DFT results

With r2SCAN meta-GGA, we obtain for Sc4PtC2 (space group Cmcm) an average net Bader charge per Sc atom of 1.63 e, an average net Bader charge per Pt atom of -2.08 e and an average net Bader charge per C atom of -2.21 e.
With r2SCAN meta-GGA, we obtain for Sr5Mg4Zn (space group P4/mmm) an interband imaginary permittivity ε″ at 3 eV of 5.0 and an interband imaginary permittivity ε″ at 5 eV of 1.8.